Simulation summary

At the PBEsol on r2SCAN geometries level, one impact of a neutral 50 eV Ar atom on OH-passivated Si(111) surface with every top Si atom bonded to one OH (normal incidence, impact parameter 1.68 Å to O (1.7 Å above the top) and 1.72 Å to Si (at the top), slab at 0 K, at the instant of peak force on the projectile) (remark: not checked against measurements; one trajectory, not a mean) shows a potential energy (relative to the slab at rest and the projectile far away) of 25.16 eV.